First-principles data

SnPb$_{4}$S$_{3}$Se$_{2}$ in #44, neutral Sn-on-S antisite defect (Sn$_{\mathrm{S}}$) (site 3 of 3), 30-atom supercell, elemental reference states | r2SCAN+rVV10 | defect formation enthalpy ΔH$_{f}$: 3.10 eV